Calculated properties

Calculations on MgZn2S3 in Cm with HSE06@PBE yield a calculated bandgap of 3.8 eV.

With MS2, we obtain for a (010) film of Ti$_{2}$GaSi (around 10 Å in thickness, indices relative to the ordered structure's axes, outermost Ga exchanged for Cd) a DOS within ~0.2 eV of E$_{F}$ of 0.681 states/eV per atom, a spin polarization near E$_{F}$ of -16.23 % and a maximum site-projected spin moment of 0.923 Bohr magnetons.

Calculations on a (001)-oriented rock salt yttrium monoarsenide surface (t$_{film}$ = 8.7 Å) with PBEsol (remark: doubtful) yield a work function Φ of 3.8 eV.

With r2SCAN+D3(BJ), we obtain for Br$_\text{Se}$ in ordered MoSe$_{0.5}$Te$_{1.5}$ in P3m1, No. 156 (1/4 substitution) a lattice parameter a of 3.491 Å, a cell parameter along the c axis of 13.82 Å, a doped-site bond distance d$_{avg}$, averaged over the 3 nearest neighbours of 2.656 Å and a change in average atomic volume of 0.804 %.